According to PBEsol, a (100) slab of Cd2OSe in Pnma (film 12.0 angstroms in thickness) has an electron affinity of 4.95 eV. At the PBEsol level, a neutral Ta antisite on the Co site (Ta_Co) (site 1 of 4) in Co12MoNb2Ta in I4mm (relative to the pure elements, supercell of 32 atoms) shows a defect formation enthalpy ΔHf of 1.24 eV. At the PBEsol level, CoV10 in C2/m (remark: without LO-TO splitting) shows a top zone-centre optical mode of 302 cm^-1. At the AM05 level, ordered Sn0.6Si0.3Ge0.1 in Cm (remark: doubtful: it includes the strain energy of another functional's geometry) shows an enthalpy of mixing ΔH_mix from the Imm2 end members Sn3Si2 and Sn3Ge2 of 1.063 meV/atom. At the vdW-DF-C09 level, a (001) slab of Al8CoCu2 in C2/m (film 5.0 angstroms in thickness) shows a density of states within about 0.2 eV of the Fermi energy of 0.408 states/eV per atom. At the PBEsol level, a (100) slab of OSrTeZn in Cmc21 (film 4.2 angstroms in thickness) shows an electron affinity of 2.83 eV. At the vdW-DF-cx level, Cl substituting for O (4-fold site) in Mg2BiVO6 in Cmcm (1 in 24) shows a total spin moment per cell of 0.997 μB and a largest on-site spin moment of 0.343 μB. At the HSE06 level, the (110) surface of Mg4Y5Zn in P4/mmm (10.3 Å film) shows an E_vac − EF of 3.56 eV. At the HSE06 level, the (10-11) surface of Sn2Se3 in R-3c (5.8 Å film) shows a theoretical band gap of 0.98 eV. According to rev-vdW-DF2, AgAl15Ni2Ti3 in Cm (remark: doubtful: it includes the strain energy of another functional's geometry) has a ΔHf of -0.16 eV per atom. At the r2SCAN+rVV10 level, a substitutional Pb impurity at the Cu site (Pb_Cu) in BCuS2 in I-42d (10% Pb substitution) (remark: doubtful) shows a total spin moment per cell of 0.262 μB and a largest on-site spin moment of 0.030 μB. According to HSE06, B substituting for C (site 2 of 2) in Ti5C4N in R-3m (1 in 16) has a density of states within about 0.4 eV of the Fermi energy of 0.130 states/eV per atom. According to PBEsol, the (10-10) surface of MoNi3 in P63/mmc (8.7 Å film) has a specific surface energy of 2.65 J/m2. According to PBEsol, the (010) surface of AgCu9 in C2/m (3.6 Å film) has a theoretical band gap of 0.00 eV. According to MACE-MPA-0 (machine-learned potential), ordered Sr0.5Ca0.5UO4 in P2/m has an atomic volume of 13.6 Å³/atom. At the r²SCAN level, Cd2CuInS4 in I-42m shows a ΔHf of -0.71 eV per atom.